Calculated properties

MS-B86bl predicts that Zr3Au2 [I4/mmm] has a density of states within about 0.2 eV of the Fermi level of 1.025 states/eV per atom.
PBEsol predicts that YPd2Ge2 [P4/nmm] has a density of states within about 0.2 eV of the Fermi level of 0.506 states/eV per atom, a shear modulus (Hill average) of 29.58 GPa, a Young's modulus (Hill average) of 82.42 GPa, an elastic constant C11 of 160.9 GPa, an elastic constant C12 of 94.41 GPa and an elastic constant C13 of 124.4 GPa.